{"compound": "polar orthorhombic (Pca21) HfO2 with Al on 6.25% of the cation sites and Nb on 6.25% of the cation sites", "system": "stress-free, one quasi-random Hf28Al2Nb2O64 cell", "method": "DFT-LDA", "remark": "not checked against measurements", "a [Å]": 5.179, "unit-cell dimension along the b axis [Å]": 4.941, "c-axis length [Å]": 4.975}
{"compound": "amorphous Ta2O5 surface bearing 4.7 OH groups per nm²", "system": "reaction O-H* + HfCl4 → O-HfCl3* + HCl, 10 Pa gas pressure, 1.27 nm² cell", "method": "transition-state theory on HSE06-D3(BJ)//r²SCAN+rVV10", "remark": "not checked against measurements; one patch of a glass that a learned potential made; other bonds change too; the slab has a lower form; with estimated vibrations", "Arrhenius-form activation energy for release of the gaseous product from the surface at 250 °C [eV]": 0.41, "base-10 logarithm of the product desorption rate constant in s⁻¹ at 250 °C": 11.5}
{"compound": "isolated neutral Cr–Ag atom pair", "system": "lowest-energy electronic solution found", "method": "scalar-relativistic r²SCAN", "energy gap between the two lowest electronic configurations found at 0.9 Å [eV]": 0.37, "energy gap between the two lowest electronic configurations found at 1 Å [eV]": 0.36, "energy gap between the two lowest electronic configurations found at 1.1 Å [eV]": 0.28, "energy gap between the two lowest electronic configurations found at 1.2 Å [eV]": 0.01, "energy gap between the two lowest electronic configurations found at 1.3 Å [eV]": 0.22, "energy gap between the two lowest electronic configurations found at 1.4 Å [eV]": 0.80}
{"compound": "vacancy-compensated La-doped Hf0.5Zr0.5O2 in the antipolar Pbca structure, 6.25% La on cation sites, 1.56% V_O on O sites", "system": "epitaxial constraint: polar phase (001), biaxial strain +1%, orientation of lowest energy for this phase, 1 SQS, Hf15Zr15La2O63", "method": "HSE06 on r²SCAN+rVV10 geometries", "remark": "not checked against measurements", "theoretical band gap (counting any defect levels) [eV]": 5.17}
{"compound": "the gas-phase dissociative ionization e⁻ + TaO(OH)2 → TaO(OH) + OH⁺ + 2 e⁻", "method": "PBE0-D3(BJ)//ωB97X-D3(BJ)", "remark": "not checked against measurements", "thermochemical reaction threshold ΔE(0 K) [eV]": 18.44}
{"compound": "a-InGaZnO4 (cooling rate 3 K/ps)", "system": "nearest metal to an H on metal at an O vacancy holding two H (charge +2)", "method": "LAK on r²SCAN geometries", "remark": "such values missed their lab check; a learned potential made the glass; some sites include a lasting rearrangement of the glass", "absolute ⁷¹Ga C_Q (mean of 5 sites where that metal is Ga) [MHz]": 14.9, "absolute ⁷¹Ga C_Q (lowest of 5 sites where that metal is Ga) [MHz]": 7.6, "highest gallium-71 quadrupolar coupling magnitude C_Q across 5 sites where the atom is gallium [MHz]": 24.4, "1σ variability of the ⁷¹Ga QCC magnitude (C_Q) among 5 Ga sites [MHz]": 6.0}
{"compound": "amorphous HfO2 surface bearing 6.7 OH groups per nm²", "system": "MoO2Cl2 adsorbed on a full inhibitor layer of butylphosphonic acid (bound by BuPO3H2 + OH* → PC4H10O3* + H2O; 3.3 per nm²), supercell area of 1.19 nm²", "method": "transition-state theory on HSE06-D3(BJ)//r²SCAN+rVV10", "remark": "not checked against measurements; one patch of a glass that a learned potential made; the reference layer relaxed to a lower form; with estimated vibrations", "Arrhenius activation energy of molecular desorption at 400 °C [eV]": 0.73, "lg(k_des/s⁻¹), molecular desorption, T = 250 °C": 10.7, "lg(k_des/s⁻¹), molecular desorption, T = 400 °C": 12.3}
{"compound": "rearranged form of amorphous Si3N4 with NH2 and NH, after adsorbing 6.9 HCl per nm²", "system": "removal of one surface atom as SiCl4(g), 1.16 nm² cell", "method": "r²SCAN+rVV10", "remark": "not checked against measurements; a rebuilt layer, which a real surface needn't reach; an upper bound; one patch of a glass that a learned potential made", "ΔE_rem (minimum over sites found, any ligands supplied by the surface) [eV]": 4.22}
{"compound": "amorphous SiO2 with 4.1 OH per nm²", "system": "isopropoxodimethylaluminium adsorbed, 1.45 nm² cell, gas at 10 Pa", "method": "transition-state theory on r²SCAN+rVV10", "remark": "not checked against measurements; one patch of a glass that a learned potential made; the reference surface relaxed to a lower form; the slab has a lower form", "log10 of the equilibrium fractional coverage of the molecular (non-dissociated) precursor state at 250 °C, ignoring its reactions": -0.1}
{"compound": "gas-phase formation of Nb(SiH3)Cl4 and SiH3Cl from NbCl5 and Si2H6 by silylation", "method": "ωB97X-D3(BJ)", "reaction entropy change ΔS at 298 K and a pressure of 1 bar [J/(mol K)]": 17.3, "ΔZPE of reaction [kJ mol⁻¹]": 3.0}
{"compound": "cleavage of free Nb(SH)3⁺ into Nb(SH)2 and SH with the charge remaining on Nb(SH)2", "method": "ωB97M-V//ωB97X-D3(BJ)", "remark": "not checked against measurements", "dissociation energy at 0 K [eV]": 3.41}
{"compound": "amorphous In-Zn-O with In:Zn = 2:1", "system": "O atom (bonded to 3 In and 1 Zn; 3.23 Å from the defect) at interstitial H (charge +1; as a hydroxyl; nearest metals Zn at 2.3 Å, In at 2.6 Å, In at 2.6 Å, Zn at 2.6 Å and In at 2.9 Å)", "method": "LAK on r²SCAN geometries", "remark": "such values missed their lab check; a learned potential made the glass", "C_Q (e²qQ/h) of ¹⁷O [MHz]": -1.29}
{"compound": "clean Si0.5Ge0.5(001)-(2×1) surface, pseudomorphically strained to Si (−2.0% strain)", "system": "reaction SiH4(g) → SiH3* + H* (dissociative adsorption) at the two atoms of one dimer (bare Ge and bare Ge), surface supercell of 2.36 nm²", "method": "r²SCAN+rVV10", "remark": "one random arrangement of the alloy", "d_Si-Ge (new bond, final state) [Å]": 2.37, "d_H-Ge (new bond, final state) [Å]": 1.54}
{"compound": "atomic H on the Al/Sc-terminated Al3Sc(111) surface", "system": "the most weakly bound atom of an adsorbed layer of 10.3 H atoms/nm² (9 per cell), with the others left on the surface, most stable site", "method": "rev-vdW-DF2", "z(H) − z(top atoms of clean surface) [Å]": 0.85, "shortest d(H–Al) [Å]": 1.93, "shortest d(H–Sc) [Å]": 2.09, "distance d_H–H to the nearest neighbouring H of the overlayer [Å]": 2.64, "atoms-in-molecules (AIM) charge of hydrogen [e]": -0.82}
{"compound": "C2Cl4(g) + e⁻ → CCl2⁻(g) + CCl2(g)", "system": "parent molecule: tetrachloroethylene", "method": "B2GP-PLYP-D3(BJ)//ωB97X-D3(BJ)", "remark": "not checked against measurements", "thermochemical reaction threshold ΔE(0 K) [eV]": 3.44}
{"compound": "4H-SiC", "space_group": "P6_3mc, #186", "system": "complex of a Sc dopant on a Si site and a native C interstitial, 4H polytype, charge -1, Cs symmetry, local vibrational mode: the 2nd highest of 3, mainly a stretch of Si-C", "method": "PBEsol at r²SCAN's lattice", "remark": "may lie within the host's longitudinal optical band", "harmonic frequency [1/cm]": 958}
{"compound": "O-site-doped ZnO (P63mc, [Br]/([Br]+[O]) = 6.25%, N_Br = 2.6×10²¹ cm⁻³)", "system": "periodically repeated neutral dopants, lattice constants fixed at the undoped r2SCAN values, no SOC", "method": "TASK on r²SCAN geometries", "remark": "not checked against measurements", "ΔE_VBM (doped minus undoped, host cores aligned) [eV]": 0.012, "unfolded spectral weight of the valence band maximum [%]": 82, "bromine character of the valence band edge [%]": 0.7, "EC(doped) − EC(undoped) with the host cores aligned [eV]": -0.146, "retained spectral weight at the conduction band minimum (CBM) [%]": 90, "Br contribution to the conduction band minimum [%]": 1.5}
{"compound": "Si", "system": "interstitial Br (Br(i)) diffusion, path: the lowest for long-range travel, charge +1", "method": "HSE", "remark": "a change of spin could lower the barrier; a rival form or path lies close; the same calculation in r2SCAN missed its lab check", "lowest principal value of the migration dipole tensor, P_saddle − ⟨P_ground⟩ with the ground state averaged over its orientations (positive when it dilates the lattice) [eV]": -4.4, "intermediate principal value of the saddle-point elastic dipole tensor relative to the orientation-averaged ground state (positive = expansive) [eV]": 2.6, "largest principal value of the saddle-point elastic dipole tensor relative to the orientationally averaged ground-state dipole tensor (positive for lattice expansion) [eV]": 7.7}
{"compound": "5-layer-thick MoSe2 nanosheet stacked in the order AbA, CaC, AbA, CaC, AbA", "system": "stacking written from the bottom layer up, anion sites capitalized", "method": "HSE06 on r²SCAN+rVV10 geometries", "remark": "not checked against measurements", "theoretical band gap [eV]": 1.51}
{"compound": "nitrogen incorporated in place of oxygen in an amorphous In-Ga-O network (In-to-Ga ratio of 3 to 1)", "system": "O site originally coordinated by three In atoms at 2.06, 2.07 and 2.10 Å", "method": "HSE06 (relaxed in HSE06)", "remark": "a learned potential made the glass; not checked against measurements, and a related check on crystals missed; one site in one model", "donor ionization energy (0/+) [eV]": 0.47, "Ec − ε(-/0) [eV]": -0.23, "ε(-/+) − Ev [eV]": 2.18, "ε(0/+) − Ev [eV]": 1.83, "acceptor ionization energy (-/0) [eV]": 2.53}
{"compound": "zinc-blende BP", "space_group": "F-43m, #216", "method": "PBEsol (partly with r²SCAN force constants) + Boltzmann transport (3- and 4-phonon and isotope scattering)", "remark": "only informally compared with measurements", "κ_lat at 300 K with boundary scattering (L = 20 nm) [W/(m K)]": 33.4, "κ_lat at 300 K with boundary scattering (L = 100 nm) [W/(m K)]": 104, "κ_lat at 300 K with boundary scattering (L = 1000 nm) [W/(m K)]": 280}
{"compound": "reaction MoBr4* + Al* → MoBr3* + AlBr* on the Mo(110) surface", "method": "harmonic transition-state theory on r²SCAN+rVV10//rev-vdW-DF2", "remark": "the same calculation in rev-vdW-DF2 missed its lab check on barriers; close to its periodic image, so may depend on the cell's size; a reactant or product has no intact minimum; further bonds break past the saddle", "log10 of the site-normalized forward rate constant in s⁻¹ at unit coverages, 200 °C": 7.2, "log10 of the site-normalized forward rate constant in s⁻¹ at unit coverages, 300 °C": 8.2, "log10 of the site-normalized forward rate constant in s⁻¹ at unit coverages, 400 °C": 8.8}
{"compound": "gas-phase protolysis MoH2Cp2 + N2H4 → MoH(NH2NH)Cp2 + H2", "method": "PBE0-D3(BJ)//ωB97X-D3(BJ)", "remark": "the same calculation in ωB97M-V missed its lab check on transition metals' reaction enthalpies", "reaction enthalpy ΔHr (298 K) [kJ mol⁻¹]": 52.4}
{"compound": "monoclinic HfZrO4", "space_group": "Pc, #7", "system": "complex of a Hf monovacancy and an O monovacancy, polar orthorhombic phase, Hf and Zr in alternate (001) planes, charge -1, spin 1/2, on the O site with 2 Hf and 1 Zr at a mean 2.11 Å, about C1 symmetry, nucleus: Hf with 8 O at 2.05 to 2.70 Å, 2.7 Å from the atom with the most spin", "method": "HSE", "remark": "this charge is never the stable one", "net spin within the atom's Voronoi cell [electrons]": -0.008, "p-orbital spin population in the atom's PAW sphere [electrons]": -0.001, "d contribution to the site's PAW-sphere spin magnetisation [electrons]": -0.007}